Calculated properties

Calculations on MnRhAsO6 [P-31c] with r2SCAN+U yield an As 4p PDOS per atom integrated over occupied states of 1.1, a DOS-weighted average of E − E_F over occupied As 4p states of -6.70 eV, an O 2p PDOS per atom integrated over occupied states of 4.9 and a DOS-weighted average of E − E_F over occupied O 2p states of -4.04 eV.

Calculations on Ba2 Ga3 Zn5 [P-4m2] with r²SCAN yield a shortest Zn–Zn distance of 2.59 Å, a shortest Ga–Ga distance of 2.67 Å, a shortest Zn–Ga distance of 2.67 Å and a shortest Ba–Ga distance of 3.43 Å.